Computed values

formula	system	method	remark	result
C6H6/C54-TiSi2(131) adlayer (Si/Ti-terminated substrate, axes a < b < c)	periodic surface cell of 1.84 square nanometres	optB88-vdW//rev-vdW-DF2	not checked against measurements; at best metastable in rev-vdW-DF2; a forced packing, past saturation	mean adsorption energy per adsorbate (negative if bound) (3.3 per nm²) -0.60 eV
the aqueous conversion of [Mn(NO3)(H2O)5]⁺ (octahedral, sextet, ligand bound by 1 O) to [Mn(NO3)(H2O)4]⁺ (octahedral, sextet, ligand bound by 2 O)	balanced by liquid water; ligand, in any protonation state: nitrate	LC-ωPBE-D3(BJ)/SMD//B3LYP-D4 with no outer waters	not checked against measurements	standard Gibbs energy change at 25 °C -4.1 kJ/mol
surface-bound SiO on silicon-terminated TaSi2(10-12)	-	detailed balance with unit sticking on RPBE//rev-vdW-DF2	the same calculation in rev-vdW-DF2 missed its lab check on binding energies	log10 of the desorption rate constant in s⁻¹ (200 °C) -4.5; log10 of the desorption rate constant in s⁻¹ (300 °C) -0.9; log10 of the desorption rate constant in s⁻¹ (400 °C) 1.7
m-ZrO2	Ag replacing Zr, ground-state configuration in each charge state	r²SCAN	the supercell may bias an open shell's anisotropy; not checked against measurements	lowest principal value of the elastic dipole (positive if it expands the crystal) (charge -2, Fermi level at the valence band top) 2.5 eV; middle principal value of the elastic dipole (positive if it expands the crystal) (charge -2, Fermi level at the valence band top) 9.3 eV; highest principal value of the elastic dipole (positive if it expands the crystal) (charge -2, Fermi level at the valence band top) 14.6 eV
amorphous InGaZnO4 with a low mass density of 5.53 g cm⁻³	Zn atom (bonded to 6 O; to 4 O without the defect; 3.44 Å from the defect) at an O vacancy (charge +2; the missing O was bonded to 1 In and 3 Zn; nearest metals Zn at 2.1 Å, In at 2.2 Å, Zn at 2.7 Å, Zn at 2.8 Å and Ga at 3.3 Å)	HSE06 on r2SCAN geometries	such values missed their lab check; a learned potential made the glass	quadrupole coupling C_Q of ⁶⁷Zn 20.0 MHz
adsorbate-free Mo(110)	N atom (in C2H5N; bonded to 2 C, and to 2 Mo of the surface) of the adsorbed product of the step NMe2* → MeN=CH2* + H* (earlier: NMe2 is adsorbed alone), θ = 0.89 nm⁻²	RPBE ΔSCF on r2SCAN+rVV10 geometries	not checked against measurements; the product may have lower forms	core-level N 1s binding-energy shift (relative to N bonded to H and 2 C in gaseous HNMe2, after adding the adsorbate-free surface's work function) -1.94 eV
(001)-oriented m-Hf0.5Zr0.5O2 (P21/c) between two ruthenium (0001) electrodes shorted to each other	8 cation planes thick, ordered alloy, clamped to the polar phase's lattice, twofold axis a along the polar phase's long axis, hcp Ru strained to fit the film, abrupt single-domain model	RPBE on r2SCAN+rVV10 geometries	the same calculation in HSE06 missed its lab check; the electrode is strained by up to 5.9%	electron barrier (mean of both interfaces) 1.12 eV; hole barrier (mean of both interfaces) 2.80 eV
ferroelectric orthorhombic HfO2	Mn replacing Hf	r²SCAN	-	distance from the Mn atom to its nearest neighbour, O (charge +1) 1.90 Å; displacement of the Mn atom from the lattice site (charge +1) 0.34 Å; distance from the Mn atom to its nearest neighbour, O (charge -2) 2.07 Å; displacement of the Mn atom from the lattice site (charge -2) 0.11 Å
tetragonal BaTiO3	interstitial Ni atom	r2SCAN with HSE06 band edges + a polaron self-interaction correction	the perfect host is probably unstable at 0 K; a lower state may be missing; less sure for a partly filled d or f shell; the host's gap is unsure	transition level above valence band (+2/+1) 2.71 eV; transition level below conduction band (+2/+1) 0.60 eV
clean tungsten (110) surface	full inhibitor layer of trichloro(propyl)silane (bound by Si(nPr)Cl3 → SiC3H7* + 3 Cl*), surface cell area 1.48 nm², 1.3 molecules nm⁻²	r2SCAN+rVV10	-	mean length of the Si-W bonds to the surface 2.63 Å; mean Bader charge of a molecule's largest adsorbed fragment -0.21 e; change in the cell's dipole moment from the uninhibited surface (positive if its positive end points outward) 0.72 e Å
oxygen vacancy near the a-Al2O3/a-InGaZn4O7 interface	0.2 Å from interface 2 in a-InGaZn4O7, coordinated by 1 Al, 1 In and 1 Zn	HSE	one site in one model; a lower structure may be missing; this method missed its lab check	effective correlation energy U (charge +1) -0.62 eV
gaseous In(O2CH)3⁻	doublet, anion of: tris(formato)indium	ωB97X-D3(BJ)	-	shortest In-O distance (center to ligand) 2.180 Å; longest In-O distance (center to ligand) 2.824 Å; smallest O-In-O angle 51 degrees; largest O-In-O angle 144 degrees
antiparallel PtSe2 homobilayer with an interlayer registry midway between AbC AcB and AbC BaC	bottom-up stacking notation, uppercase anions, clamped-ion calculation in an external out-of-plane field D/ε0 (up is positive)	rev-vdW-DF2	not checked against measurements	energy relative to AbC AcB stacking at 2 V/nm 31.42 meV per unit cell
amorphous Ga-Zn mixed oxide with a molar Ga-to-Zn ratio of 1:5	H atom (neighbours Zn at 1.56 Å (which has 3 O), Zn at 1.74 Å (3 O); nearest O at 2.72 and 2.85 Å) at an O vacancy holding one H (charge -1; as H on metal; the missing O was bonded to 4 Zn; nearest metals Zn at 1.7 Å, Zn at 2.1 Å, Zn at 2.2 Å, Zn at 2.7 Å and Ga at 3.1 Å)	r²SCAN	such values missed their lab check, which had only other elements; a learned potential made the glass; it may ionize in a larger cell; metals trap two of the electrons, and in HSE06 such forms are almost never as stable as charge +1	quadrupole coupling C_Q of ²H 0.071 MHz; field-gradient asymmetry η 0.40
silanol-terminated alpha-quartz SiO2 (0001) surface, 9.7 OH nm⁻², all geminal	etch step (*O)2SiF(OH) + HF(g) + H2O(g) → (*O)SiF2(OH) + *OH + H2O(g) (HF breaking the Si-O back bond, with H2O as the proton's relay), in-plane supercell area: 1.44 nm2	r2SCAN+rVV10	-	length of the new Si-F bond in the product 1.59 Å; length of the new O-H bond in the product 0.97 Å
H on O's site in a stack of amorphous Al2O3 between TiN(001) electrodes	1.9 Å from the outermost electrode layer at interface 1, site with 3 Al + 1 Ti nearest neighbours, areal density 8.6×10¹³ cm⁻²	GGA-PBEsol	one site in one model; includes another atom's leaving its site; includes a wider rearrangement of the stack; not checked against measurements	formation energy at the electrode's Fermi level (against H2 molecules and O2 molecules) 5.49 eV